{"formula": "K2TaNbO6", "sg": "Cm", "xc": "r2SCAN+rVV10", "average volume per atom [Å³ per atom]": 12.7}